Simulation summary

Q: What does r2SCAN shifted to the HSE06 gap give for Mg2ScTaN4 (P2/m)?
A: The long-wavelength index of refraction is 2.74, the high-frequency dielectric constant is 7.51, the refractive index at 589 nm is 2.98, the zero-frequency electronic birefringence Δn(0) is 0.265, the optical birefringence at 589 nm is 0.355 and the direct optical absorption onset E_onset at 1 μm⁻¹ is 2.46 eV.

Task: estimate the r2SCAN+rVV10 shifted to the HSE06 gap result for Ge2SeS3 (Cm).
Answer: index of refraction at 589 nm along a principal axis tilted 5° from a 2.20, refractive index at 589 nm for light polarized nearly perpendicular to the ab plane 2.30 and refractive index nb at 589 nm 2.55